First-principles data

* short-circuited RuO₂(100)/HfO₂(001)/RuO₂(100) capacitor with O-terminated electrodes and monoclinic P21/c HfO₂, 8 cation planes thick, clamped to the polar phase's lattice, twofold axis a along the polar phase's long axis, rutile RuO2 strained to fit the film, single domain: PBEsol with a finer k-mesh on r2SCAN+rVV10 geometries (remark: not checked against measurements; an electrode reconstructed; an interface reacted; an energy is sensitive to spin; an electrode reconstructed in the reference capacitor) energy difference ΔE with respect to the equivalent polar-film capacitor -11 meV per formula unit